Computed values

| Formula | Symmetry | Functional | Volume [Å³ per atom] |
|---|---|---|---|
| Ho₅RhAu₉ | #107 | DFT-r2SCAN | 20.1 |